Computed values

## La4YAg5 in P4/mmm
r²SCAN results
electrons per atom (filled shells, Ag 4d): 9.7
band centre from the Fermi level (filled shells, Ag 4d): -5.09 eV

## C17H15NO2S in #2
r²SCAN+rVV10 results
electrons per atom (filled shells, N 2p): 3.7
band centre from the valence band top (filled shells, N 2p): -6.19 eV
electrons per atom (filled shells, S 3p): 3.9
band centre from the valence band top (filled shells, S 3p): -3.02 eV